First-principles data

r²SCAN predicts that Ti₆Al₂C (Fm3̄m, #225) has a degree of elongation of the equilibrium particle shape of 1, a flatness of the equilibrium crystal habit of 1, a fraction of the Wulff shape covered by the predominant {hkl} family of 60 %, an area-weighted mean surface energy from the Wulff construction of 1.914 J/m², a formation energy E_f of 5 nm NPs of -0.215 eV/atom and an equilibrium crystal shape (ECS) sphericity Ψ of 0.93. r²SCAN gives ScV₂O₄ (I4₁/amd, #141) (remark: with most of the surface rearranged) a degree of elongation of the equilibrium particle shape of 1.18, a flatness of the equilibrium crystal habit of 1, a fraction of the Wulff shape covered by the predominant {hkl} family of 50 %, an area-weighted mean surface energy from the Wulff construction of 1.483 J/m², a formation energy E_f of 5 nm NPs of -2.812 eV/atom and an equilibrium crystal shape (ECS) sphericity Ψ of 0.91. r²SCAN+rVV10 gives Ag2MgSiTe4 (I-42m) (remark: with most of the surface rearranged) a degree of elongation of the equilibrium particle shape of 1, a flatness of the equilibrium crystal habit of 1.24, an area-weighted mean surface energy from the Wulff construction of 0.40 J/m², a formation energy E_f of 5 nm NPs of -0.193 eV/atom and an equilibrium crystal shape (ECS) sphericity Ψ of 0.913. r²SCAN predicts that Ta4Co4Si7 (I4/mmm) has a degree of elongation of the equilibrium particle shape of 1, a flatness of the equilibrium crystal habit of 1, a fraction of the Wulff shape covered by the predominant {hkl} family of 28.5 %, an area-weighted mean surface energy from the Wulff construction of 2.38 J/m², a formation energy E_f of 5 nm NPs of -0.348 eV/atom and an equilibrium crystal shape (ECS) sphericity Ψ of 0.97. r²SCAN gives Ba₂InO₄ (I4/mmm, #139) a degree of elongation of the equilibrium particle shape of 1, a flatness of the equilibrium crystal habit of 1.3, an area-weighted mean surface energy from the Wulff construction of 0.685 J/m² and a formation energy E_f of 5 nm NPs of -2.183 eV/atom. r²SCAN predicts that perovskite CaNbO₃ has a degree of elongation of the equilibrium particle shape of 1.03, a flatness of the equilibrium crystal habit of 1.08, a fraction of the Wulff shape covered by the predominant {hkl} family of 18.7 %, an area-weighted mean surface energy from the Wulff construction of 1.37 J/m², a formation energy E_f of 5 nm NPs of -2.929 eV/atom and an equilibrium crystal shape (ECS) sphericity Ψ of 0.96. r²SCAN gives ZrNb₂C₃ (P3̄m1, #164) a degree of elongation of the equilibrium particle shape of 1, a flatness of the equilibrium crystal habit of 1, a fraction of the Wulff shape covered by the predominant {hkl} family of 100 %, an area-weighted mean surface energy from the Wulff construction of 1.60 J/m², a formation energy E_f of 5 nm NPs of -0.601 eV/atom and an equilibrium crystal shape (ECS) sphericity Ψ of 0.81. r²SCAN+rVV10 gives Cu2ZnSnTe3Se (Cm) a degree of elongation of the equilibrium particle shape of 1.017, a flatness of the equilibrium crystal habit of 1.08, a fraction of the Wulff shape covered by the predominant {hkl} family of 20 %, an area-weighted mean surface energy from the Wulff construction of 0.50 J/m², a formation energy E_f of 5 nm NPs of -0.185 eV/atom and an equilibrium crystal shape (ECS) sphericity Ψ of 0.95. r²SCAN+rVV10 predicts that MgIn₂SnAs₄ (I4̄2m, #121) has a degree of elongation of the equilibrium particle shape of 1, a flatness of the equilibrium crystal habit of 1.01, a fraction of the Wulff shape covered by the predominant {hkl} family of 50 %, an area-weighted mean surface energy from the Wulff construction of 0.763 J/m², a formation energy E_f of 5 nm NPs of -0.212 eV/atom and an equilibrium crystal shape (ECS) sphericity Ψ of 0.94. r²SCAN+rVV10 gives Ni₂MnTe₃ (P2₁/m, #11) a degree of elongation of the equilibrium particle shape of 1.11, a flatness of the equilibrium crystal habit of 2.75, a fraction of the Wulff shape covered by the predominant {hkl} family of 44 %, an area-weighted mean surface energy from the Wulff construction of 0.41 J/m², a formation energy E_f of 5 nm NPs of -0.192 eV/atom and an equilibrium crystal shape (ECS) sphericity Ψ of 0.78. r²SCAN gives NiNbO₄ (C2/m, #12) a degree of elongation of the equilibrium particle shape of 1.02, a flatness of the equilibrium crystal habit of 1.11, a fraction of the Wulff shape covered by the predominant {hkl} family of 34 %, an area-weighted mean surface energy from the Wulff construction of 0.793 J/m², a formation energy E_f of 5 nm NPs of -1.994 eV/atom and an equilibrium crystal shape (ECS) sphericity Ψ of 0.87. r²SCAN+rVV10 gives CaNiIn4 (Cmcm) a degree of elongation of the equilibrium particle shape of 1.01, a flatness of the equilibrium crystal habit of 1.021, a fraction of the Wulff shape covered by the predominant {hkl} family of 33 %, an area-weighted mean surface energy from the Wulff construction of 1.01 J/m², a formation energy E_f of 5 nm NPs of -0.214 eV/atom and an equilibrium crystal shape (ECS) sphericity Ψ of 0.96.